BaGeOF4 [Pbcm], excess electron self-trapped as a small polaron
functional: r2SCAN meta-GGA
E_trap: 1.03 eV
level depth from the CBM (E_CBM − E): 3.50 eV
strain energy of the distorted lattice: 2.47 eV
barrier height for site-to-site hopping: 0.50 eV

Ruddlesden-Popper Ba2SnO4 [I4/mmm], self-trapped hole
functional: r2SCAN meta-GGA
E_trap: 0.44 eV
level position above the VBM: 1.43 eV
strain energy of the distorted lattice: 0.99 eV

ZnInPS [R3m], excess electron self-trapped as a small polaron
functional: r2SCAN meta-GGA
remark: no self-trapped carrier was found
E_trap: 0.00 eV

La2Zr2O7 [C2/m], self-trapped electron
functional: r2SCAN meta-GGA
E_trap: 0.09 eV
level depth from the CBM (E_CBM − E): 1.37 eV
strain energy of the distorted lattice: 1.28 eV

Ba4La3F17 [P1], self-trapped hole (STH)
functional: r2SCAN meta-GGA
E_trap: 1.97 eV
level position above the VBM: 4.54 eV
strain energy of the distorted lattice: 2.57 eV

ordered Hg0.25Cd0.75Se [Pmn21], excess electron self-trapped as a small polaron
functional: r²SCAN+rVV10
remark: no self-trapped carrier was found
E_trap: 0.00 eV

TiSi2-type RuAl2, self-trapped hole (STH)
functional: r2SCAN meta-GGA
remark: no self-trapped carrier was found
E_trap: 0.00 eV

SrSbS2F [P-1], self-trapped hole (STH)
functional: r²SCAN+rVV10
E_trap: 0.18 eV
level position above the VBM: 0.86 eV
strain energy of the distorted lattice: 0.68 eV